{"formula": "Ti3VAl2C2", "sg": "P3m1", "case": "Ta replacing Ti (site 3 of 3), 1 in 12", "xc": "r²SCAN+rVV10", "ΔE_sub [eV]": 0.34}
{"formula": "CuInSe2", "sg": "R3m", "case": "(11-20) surface, 8.3 Å film", "xc": "PET-MAD-S 1.6 (machine-learned potential)", "surface energy σ [J/m²]": 0.37}
{"formula": "CdMgZn2O4", "sg": "Amm2", "xc": "PBE", "remark": "doubtful: it includes the strain energy of another functional's geometry", "formation enthalpy [eV per atom]": -1.56}
{"formula": "Ti2SiGeO8", "sg": "Immm", "case": "neutral Ti vacancy, 36-atom cell", "xc": "r²SCAN", "average outward displacement of the defect's nearest neighbors [Å]": 0.105, "greatest distance moved by any host atom [Å]": 0.274}
{"formula": "AgInS2", "sg": "Fdd2", "case": "neutral Ag vacancy, under -1% of biaxial strain in the (110) plane, 32-atom cell, from the pure elements", "xc": "LDA", "remark": "doubtful: it includes the strain energy of another functional's geometry", "defect formation enthalpy ΔHf [eV]": 1.10}
{"formula": "Mn3Ge", "sg": "Pm-3m", "xc": "PBEsol", "cell volume per atom [A^3/atom]": 11.6}
{"formula": "KWO3", "sg": "Pm-3m", "xc": "r²SCAN+rVV10", "cell volume per atom [A^3/atom]": 12.0}
{"formula": "(001) lacunar spinel GaTa4Se8 surface", "case": "5.2 Å film", "xc": "PET-OMat-S (machine-learned potential)", "surface energy σ [J/m²]": 0.27}